bare Co(0001) slab, Cl atom (bonded to Ta) of intact adsorbed TaCl5, surface concentration Γ = 1.19 nm⁻² by r²SCAN+rVV10 → interatomic distance between bonded Cl and Ta atoms 2.36 Å, z − z(top heavy atom of the adsorbate-free surface) 4.5 Å
lone S ad-atom on Au(100) by PBEsol (remark: not checked against measurements) → adsorption energy relative to the free atom (negative = bound) -4.271 eV
Sb_2 on clean MgO(100), best structure from the search, no reaction with the substrate by rev-vdW-DF2 (remark: the same calculation in r2SCAN+rVV10 missed its lab check; the flat form isn't level) → energy gain per atom on clustering of isolated adatoms (positive if clustering is favorable) 1.23 eV, E_detach (one atom to an isolated adatom) 2.46 eV, per-atom atomisation energy of the adsorbed cluster into gas-phase atoms, leaving the clean slab 1.93 eV
hydroxylated monoclinic HfO2(-111), with 2.3 terminal OH and 2.3 bridging OH per nm², band of the Hf-O stretch of OH bonded to two Hf (one mode per cell) at the reacting site before the step O-H* + O-MoO2Cl* → (O)2MoO2* + HCl (earlier: MoO2Cl2 binds at O-H and loses Cl as HCl), 1.3 nm² cell by r²SCAN+rVV10 (remark: not checked against measurements; other bonds also changed, which the equation doesn't show; less sure, as it couples to atoms that were held) → IR intensity per cell with the field normal to the surface 31 km/mol
Si(111), with one OH on each top Si atom, after replacing 5.2 OH per nm² by F, reaction OH(surface) + HF(g) → F(surface) + H2O(g), 1.15 nm² cell by RPBE//r²SCAN+rVV10 (remark: r2SCAN+rVV10 missed its lab check on metals) → coverage-averaged reaction energy, 0 → this coverage -0.37 eV, average ΔE of reaction over the coverage range from 2.6 per nm² to the present coverage -0.36 eV
Rh_2/m-WO3(001) (clean surface), best structure from the search, no reaction with the substrate by HSE06+D3(BJ)//r²SCAN+rVV10 (remark: the same calculation in r2SCAN+rVV10 missed its lab check; the program warned about an electronic state) → energy gain per atom on clustering of isolated adatoms (positive if clustering is favorable) -0.21 eV, E_detach (one atom to an isolated adatom) -0.43 eV, per-atom atomisation energy of the adsorbed cluster into gas-phase atoms, leaving the clean slab 2.54 eV
p(2×2) asymmetric-dimer reconstruction of clean Ge(100), C atom (in C5H5; bonded to H and 2 C, and to Ge of the surface) of the adsorbed product of the step MgCp2 → Mg(C5H5)* + C5H5*, surface concentration Γ = 0.78 nm⁻² by r²SCAN ΔSCF on r²SCAN+rVV10 geometries (remark: not checked against measurements; the product may have lower forms) → C 1s core-level shift (CLS) referenced to the C atom with H, 2 C and Mg neighbors in an isolated MgCp2 molecule -0.58 eV, initial-state component of the C 1s core-level binding energy shift, referenced to C bonded to H, 2 C and Mg in isolated gas-phase MgCp2 1.56 eV, final-state (screening) contribution to the C 1s binding-energy shift relative to C bonded to H, 2 C and Mg in gaseous MgCp2 -2.14 eV
Mg replacing Hf near the interface of an amorphous HfO2 layer on amorphous SiO2, site 0.2 Å deep on the a-SiO2 side of interface 2, coordinated by 7 O, EF = E_VBM(a-HfO2), μ_Mg and μ_Hf from bulk hcp Mg and hcp Hf by HSE06 (remark: one site in one model; a hybrid's energy for a metal is a doubtful reference; not checked against measurements) → defect formation energy E_f for q = -1 7.97 eV
rutile GeO2 (space group P42/mnm), Hg on Ge's site, charge 0, spin 1, about D2h symmetry, nucleus: Ge with 6 O at 1.84 to 1.91 Å, 3.49 Å from the atom with the most spin, mean of 4 alike by r²SCAN on HSE06 geometries → ⁷³Ge quadrupolar coupling constant 24.5 MHz, N↑ − N↓ in the atom's Voronoi cell 0.001 electrons
polar orthorhombic Hf0.25Zr0.75O2 with Ti substituting for 6.25% of the cations, zero stress, one Zr23Hf7Ti2O64 special quasirandom structure (SQS) by HSE06 (remark: not checked against measurements) → theoretical band-gap energy (counting any defect levels) 4.79 eV
cobalt interstitial in hydrogenated SiCN glass, 21 at.% hydrogen, average of the lowest-energy sites of the cells by r²SCAN (remark: not checked against measurements; the glass is a bond-switching model; the guest binds to a flaw of the glass in some cells) → (+1/+2) CTL above the VBM 0.06 eV, (0/+1) CTL above the VBM 1.50 eV, (−1/0) CTL above the VBM 1.76 eV
(La, W) co-doped rutile TiO2 with 2 La and 1 W on Ti sites in 16 formula units, lowest-energy ordering found, stress-free lattice, symmetry P1, ideal rutile axes chosen so that a ≤ b, single domain, mechanically clamped response at 0 K by LDA (remark: the same calculation in r2SCAN+rVV10 missed its lab check; the rutile cell is partly reconstructed; the rutile cell can't hold a distortion that may lower it; the cell is polar, so this may be a frozen ferroelectric's response; undoped rutile TiO2 comes out much too soft) → ⟨εs⟩ 52.2, static dielectric tensor component εaa 53.7, static permittivity in the b direction 49.1, static permittivity parallel to the c axis 53.9